r²SCAN+rVV10 gives single W atom on suspended graphene with one C vacancy and N substituted at all 3 rim sites (at the transition state for passing through) an out-of-plane distance from the centre plane of the sheet of 0.86 angstrom, a Bader partial charge of tungsten of 1.65 e, a Hirshfeld spin moment of W of 1.28 Bohr magnetons, a M_tot of 1 Bohr magnetons, a r_min(W–N) of 1.86 angstrom and a r_min(W–C) of 2.23 angstrom.
r²SCAN+rVV10 predicts that single Li atom on suspended 1H-MoS2 monolayer with three S-column vacancies surrounding a single ring (at the transition state for passing through) has an out-of-plane distance from the centre plane of the sheet of 0.08 angstrom, a Bader partial charge of lithium of 0.81 e, a Hirshfeld spin moment of Li of 0.07 Bohr magnetons, a M_tot of 1 Bohr magnetons, a r_min(Li–Mo) of 2.22 angstrom and a r_min(Li–S) of 2.36 angstrom.